First-principles data

transition-state theory on r2SCAN+rVV10 gives (diethylamino)trimethylsilane adsorbed on bare TiN(100) (1.16 nm² cell) (remark: not checked against measurements) an Arrhenius desorption activation energy of the intact molecule at 250 °C of 0.91 eV, a base-10 logarithm of the Arrhenius A factor for non-dissociative desorption in s⁻¹ at 250 °C of 19.3, a base-10 logarithm of the rate constant for desorption of the intact molecule in s⁻¹ at 150 °C of 8.5, a base-10 logarithm of the rate constant for desorption of the intact molecule in s⁻¹ at 250 °C of 10.6, a base-10 logarithm of the rate constant for desorption of the intact molecule in s⁻¹ at 350 °C of 12.0 and a base-10 logarithm of the rate constant for desorption of the intact molecule in s⁻¹ at 450 °C of 12.9.
GGA-PBEsol gives In-substituted wurtzite GaN (33.3% cation-site substitution) ((0001) film with εxx = εyy = -3% in the film plane, one Ga32In16N48 SQS supercell, all dipoles reversed together via the layered hexagonal structure) (remark: not checked against measurements) a polarization switching barrier of 594.3 meV per formula unit, an energy of the switched state referenced to the as-built state, dopants staying on the same sites of 0.1 meV per formula unit and a c-axis spontaneous polarization, half the polarization change on switching of 137.0 μC cm⁻².
harmonic transition-state theory on optB88-vdW//rev-vdW-DF2 predicts that cyclo[C(CH2CH2)CHCHCHCH]_ads → cyclo[C(CHCH2)CHCHCHCH]_ads + H_ads at the molybdenum (110) surface (remark: the same calculation in rev-vdW-DF2 missed its lab check on barriers) has a log10 of the forward rate constant in s⁻¹ at 200 °C of 11.7, a log10 of the forward rate constant in s⁻¹ at 300 °C of 11.9, a log10 of the forward rate constant in s⁻¹ at 400 °C of 12.1 and a lg(k_rev/s⁻¹) at 300 °C, site-normalised, unit coverages of 3.5.
r²SCAN predicts that a P monovacancy (V_P) in indium monophosphide (InP) (in the q = +1 charge state) (remark: such values missed their lab check, which had only other elements; one k-point can split like atoms by about 0.3 eV) has a P 2p BE(defective) − BE(pristine), initial state only, 4-atom mean for the higher-valued of 2 kinds of site at 4.2 Å from the defect centre of 0.41 eV.
RPBE predicts that diffusion of the pair of substitutional S and a vacancy on Al sites along the Σ5 (210)[001] symmetric tilt grain boundary in L12 Al3Sc (remark: not checked against measurements) has an energy of the defect at the boundary minus that of the same defect in bulk Al3Sc of -2.06 eV.
scalar-relativistic ωB97M-V predicts that an isolated neutral H–Au atom pair (lowest state found, E(AB) − E(A) − E(B)) (remark: not checked against measurements) has an interaction energy at a separation of 0.3 Å of 525.1 eV, an interaction energy at a separation of 0.35 Å of 361.5 eV, an interaction energy at a separation of 0.4 Å of 255.3 eV, an interaction energy at a separation of 0.45 Å of 183.0 eV, an interaction energy at a separation of 0.5 Å of 132.7 eV and an interaction energy at a separation of 0.6 Å of 71.52 eV.
r2SCAN+rVV10 gives Si2Cl6 adsorbed on bare Si(100), with buckled dimers (p(2×2)) (coverage 0.85 per nm², intact) (remark: at best metastable, as a reacted form is lower in r2SCAN+rVV10) an adsorption-induced deformation energy of the surface of 0.36 eV, a ΔE_def of the adsorbate of 2.96 eV, an interaction energy of the deformed adsorbate and surface of -4.45 eV and a non-local dispersion part of the adsorption energy of -0.54 eV.
ωB97M-V/SMD//B3LYP-D4 gives the aqueous oxidation of the Si-H bond of Si(NH2)3-H (a cluster model of hydrogen-rich nitride or polysilazane) by peracetic acid (3 further explicit waters, etchant at 1 mol/L, multistep oxidation) (remark: this method missed its lab check; probably overstates the barrier, as another protonated group would leave first) an in vacuo electronic energy contribution to the free energy of activation at 25 °C of 78.1 kJ mol⁻¹, a continuum solvation contribution to the Gibbs energy of activation at 25 °C of -13.0 kJ mol⁻¹, a ZPE contribution to ΔG‡ at 25 °C of -8.9 kJ mol⁻¹, a thermal enthalpy contribution to ΔG‡ at 25 °C of 1.0 kJ mol⁻¹ and a −TΔS contribution to ΔG‡ at 25 °C of -3.2 kJ mol⁻¹.
HSE06 on r2SCAN geometries predicts that an O atom (bonded to 1 In and 3 Zn; 3.52 Å from the defect) at an O vacancy holding one H (charge -1; as H on metal; the missing O was bonded to 1 In and 3 Zn; nearest metals In at 1.4 Å, Zn at 1.8 Å, Zn at 2.1 Å, Zn at 2.7 Å and Zn at 3.3 Å) in amorphous In-Zn oxide (In:Zn = 1:3) (remark: such values missed their lab check; a learned potential made the glass; it may ionize in a larger cell; metals trap two of the electrons, and in HSE06 such forms are almost never as stable as charge +1; the sign means little, as η is near 1) has an electric quadrupole coupling constant C_Q of the O-17 nucleus of -2.48 MHz.
r2SCAN-D4/SMD//B3LYP-D4 predicts that the aqueous reaction HF + SiF(CH2SiH3)3 → SiH3(CH3) + SiF2(CH2SiH3)2 (undissociated molecules at 1 mol/L in pure water, no explicit solvent) (remark: checked against only a few measurements; the continuum hydrates HF too weakly) has a free-energy change ΔG from reactants to products at 25 °C of -137.6 kJ mol⁻¹.
RPBE//rev-vdW-DF2 predicts that the reaction Ni(tmeda)Cl2* + Al(C2H5)2* → Ni(tmeda)Cl* + Al(C2H5)2Cl* on Al/Ni-terminated NiAl(110) (tmeda: tetramethylethylenediamine) (remark: further bonds break past the saddle) has an activation energy relative to the separately adsorbed reactants of 0.51 eV.
HSE06 on r2SCAN geometries gives an O atom (bonded to 1 Ga and 2 Zn at 1.84 to 2.09 Å) in amorphous In-Ga-Zn-O (In:Ga:Zn = 2:1:3) (quenched structure 2, no defects) (remark: such values missed their lab check; a learned potential made the glass) an electric quadrupole coupling constant C_Q of the O-17 nucleus of -3.56 MHz.
r²SCAN gives interstitial F in NiSi (space group Pnma) (another low site, F next to 1 Si and 3 Ni, 1.02 Å from the nearest ideal Si site) a partial charge on fluorine from Bader analysis of -0.91 e and a fluorine atomic volume V from Bader partitioning of 8.9 Å3.
r2SCAN+rVV10 predicts that the reaction C4H9S* + H* → BuSH at a full inhibitor layer of butanethiol (bound by BuSH + OH* → C4H9S* + H2O; 3.0 per nm²) on hydroxylated m-ZrO2(-111), bridging OH coverage 4.5 nm⁻² (1.33 nm² surface unit cell) has a dTS(H–S) of the bond formed in the reaction of 1.46 Å, a dTS(O–H) of the bond cleaved in the reaction of 1.50 Å, a shorter of the two scissile sulfur–zirconium bond distances at the transition state of 2.95 Å, a sulfur–zirconium distance in the transition state for the longer of the two such bonds broken in the reaction of 3.91 Å, a lower limit of the transition-state imaginary frequency of 196 cm^-1 and a ZPE correction to Ea of -0.13 eV.
r2SCAN+rVV10 gives the etch step (*O)SiF3 + COF2(g) → *OCOF + SiF4(g) (COF2 breaking the last Si-O back bond; once the site has reacted with 2 HF) on α-cristobalite SiO2(101) surface with 4.9 single silanols/nm² (1.63 nm² supercell) a highest occupied orbital energy ε_HOMO of the slab relative to E_vac (post-step, any volatile product removed) of -8.20 eV, a lowest unoccupied energy level of the slab relative to vacuum after the reaction step and removal of any gaseous product of -1.57 eV and a shift in the out-of-plane dipole per cell relative to the pre-step surface (positive toward vacuum, after reaction and loss of any volatile product) of 0.03 e Å.
r²SCAN gives polar orthorhombic (Pca2_1) HfO2, Gd on 12.5% of cation sites, Ce on 6.25% of cation sites, compensating O vacancies on 3.12% of O sites (unstressed, one Hf26Gd4Ce2O62 special quasi-random structure, single-domain, long axis labelled 1, positive 3 along the polarization relative to the fluorite parent phase) (remark: not checked against measurements; the polar phase is strongly distorted) a piezoelectric charge constant d33 of -0.7 pm/V, a piezoelectric charge constant d31 of -0.6 pm/V, a piezoelectric charge constant d32 of -1.1 pm/V, a piezoelectric charge constant d15 of 3.1 pm/V, a piezoelectric charge constant d24 of 7.7 pm/V and a d33,f piezo coefficient of a clamped thin film (c-axis direction) of -1.21 pm/V.
HSE06 on r2SCAN geometries predicts that an H atom (of a hydroxyl; nearest O at 0.982 and 1.84 Å; its O has Ga at 1.92 Å (which has 4 O), In at 2.21 Å (6 O), Zn at 2.29 Å (5 O)) at interstitial H (charge +1; as a hydroxyl; nearest metals Zn at 2.2 Å, Ga at 2.3 Å, In at 2.4 Å, In at 2.6 Å and Zn at 2.7 Å) in amorphous InGaZnO4 (remark: such values missed their lab check, which had only other elements; a learned potential made the glass) has a ²H QCC (C_Q) of 0.240 MHz and an electric-field-gradient (EFG) asymmetry η of 0.07.
ωB97X-D3(BJ) predicts that gaseous Rh(acac)3⁺ (doublet, cation of: tris(acetylacetonato)rhodium) has a charge on the Rh atom from Hirshfeld population analysis (HPA) of 0.59 e, a least positive Hirshfeld charge on one acetylacetonato ligand of -0.04 e, a most positive Hirshfeld charge on one acetylacetonato ligand of 0.49 e, a Hirshfeld ρs(Rh) of 0.08, a lowest Hirshfeld spin population on one acetylacetonato ligand of 0.00 and a highest Hirshfeld spin population on one acetylacetonato ligand of 0.88.
r2SCAN+rVV10 predicts that polar orthorhombic (Pca2_1) ZrO2, Al on 6.25% of cation sites, Ce on 3.12% of cation sites, compensating O vacancies on 1.56% of O sites (no applied stress, Zr29Al2CeO63 quasirandom supercell (one configuration), homogeneous reversal via polar-spacer layer interchange) (remark: not checked against measurements) has a polarization switching barrier of 31.9 meV per formula unit, an energy of the switched state referenced to the as-built state, dopants staying on the same sites of 18.6 meV per formula unit and a c-axis spontaneous polarization, half the polarization change on switching of 44.8 μC cm⁻².
scalar-relativistic LDA gives an isolated neutral S–Zn atom pair (lowest-energy state found, zero impact parameter, as a function of c.m. collision energy) (remark: not checked against measurements) a distance of closest approach r0 at E = 1 eV of 1.590 Å, a distance of closest approach r0 at E = 3 eV of 1.515 Å, a distance of closest approach r0 at E = 10 eV of 1.360 Å, a distance of closest approach r0 at E = 30 eV of 1.154 Å, a distance of closest approach r0 at E = 100 eV of 0.897 Å and a distance of closest approach r0 at E = 300 eV of 0.691 Å.
transition-state theory on optB88-vdW//r2SCAN+rVV10 predicts that MoOCl4 adsorbed on chlorinated monoclinic HfO2(-111) surface with 2.3 terminal and 6.9 bridging Cl atoms per nm² (at a gas pressure of 10 Pa, in a 1.31 nm² simulation cell) (remark: not checked against measurements; includes the strain of a crowded layer) has a common logarithm of the fraction of sites occupied by the intact molecule at equilibrium at 250 °C, disregarding reactions of -6.9.
r2SCAN on r2SCAN+rVV10 geometries predicts that one Ar atom in amorphous-phase Al3O3N (in the ring of 5 Al, 1 N and 4 O forming one cell's limiting constriction, whose centre lies 1.76 Å from the nearest atom of the undistorted network, shortest contact 2.42 Å for Ar···O) (remark: not checked against measurements; a learned potential made the glass; bonds of the glass change) has an energy barrier for permeation from the gas phase to the highest saddle point on the most favourable path through the glass of 5.29 eV and a diffusion energy barrier ΔE_diff (top of the easiest pathway through the glass, with the lowest-energy site as zero) of 3.45 eV.
r²SCAN gives substitutional B (B_Ge) in germanium (Ge) a Bader charge of the B atom in charge state -1 of -0.32 e.
rev-vdW-DF2 gives decomposition of adsorbed CH3NCH to adsorbed CH3N and adsorbed CH on Al/Rh-terminated RhAl(110) a carbon-nitrogen distance in the activated complex (bond being broken) of 2.04 Å, a modulus of the imaginary harmonic frequency of the transition structure on a rigid slab of 338 cm^-1, a Bader charge on the adsorbate in the transition state (net) of -1.56 e and a zero-point energy contribution to the forward activation barrier of -0.09 eV.